Computed values

| Crystal | Symmetry | Functional | Remark | E_form [eV per atom] | measured |
|---|---|---|---|---|---|
| Fe6SiGe2 | P-62m | SevenNet-0 (machine-learned potential) | - | -0.25 | - |
| KS | P-62m | PBEsol+D3 | doubtful: it includes the strain energy of another functional's geometry | -1.06 | formation enthalpy = -432.2 kJ/mol for K2S2 (298 K) |
| Rh3Ni | Pm-3m | DFT-r2SCAN | doubtful: it includes the strain energy of another functional's geometry | 0.03 | - |
| W4Pt4Ag3Au | I4mm | SCAN+rVV10 | doubtful: it includes the strain energy of another functional's geometry | -0.16 | - |
| Ag5Cu4 | P31m | rev-vdW-DF2 | doubtful: it includes the strain energy of another functional's geometry | 0.10 | - |
| Ca3Bi3As2PSeS2 | P1 | DFT-PBEsol | - | -0.92 | - |
| Sc2C3N6 | C2/m | BLYP | - | -0.85 | - |
| SrTeH6 | C2/m | DFT-PBEsol | - | 0.29 | - |
| Cs2BrClF12 | R-3 | DFT (LDA) | - | -1.89 | - |
| Sc8C2N3 | C2/m | DFT (LDA) | doubtful: it includes the strain energy of another functional's geometry | -1.43 | - |
| La3Y5Ge3Se5 | Cm | DFT-r2SCAN | doubtful: it includes the strain energy of another functional's geometry | -1.77 | - |
| Al4SeS5 | Cm | rVV10 | - | -1.14 | - |